Calculated properties

| Formula | Symmetry | Case | Functional | Remark | Result | expt. |
|---|---|---|---|---|---|---|
| ordered Hf0.5Zr0.5O2 | Cmmm, no. 65 | +1% uniaxial deformation along [001] | PET-OMAD-S+D3(BJ) (machine-learned potential) | - | V/N 12.4 Å³ per atom | - |
| t-HfO2 | - | under an applied pressure of 15 GPa | LDA (VWN) | - | computed band gap 4.35 eV | HfO2 (monoclinic, P21/c) at ambient pressure: band gap 5.7 eV |
| GaAlO3 (gallium aluminum oxide) | Cm, no. 8 | +0.75% isotropic strain within the (001) plane | DFT (PBEsol) | doubtful | directionally averaged hole effective mass (harmonic mean) 4.787 m0 | - |
| BaC2 | I4/mmm | on the lattice of CaC2 | DFT-LDA | doubtful | density of states N(E) averaged over approximately E_F ± 0.2 eV 0.431 states/eV per atom | - |
| LuLaRu6Si4 | P6/mmm | - | DFT (PBEsol) | - | formation energy -0.62 eV atom⁻¹ | - |
| SiC | P6_3/mmc, no. 194 | - | rev-vdW-DF2 | - | directionally averaged hole effective mass (harmonic mean) 0.579 m0 | SiC (α, hexagonal, P63mc): hole mass 1 m_e |
| HgSbSe2 | R-3m, no. 166 | - | PET-OMat-S (machine-learned potential) | - | formation energy -0.15 eV atom⁻¹ | - |
| KTi2TaO6 (potassium titanium tantalum oxide) | P4mm, no. 99 | - | HSE03 | not the ground state | computed band gap 0.00 eV | - |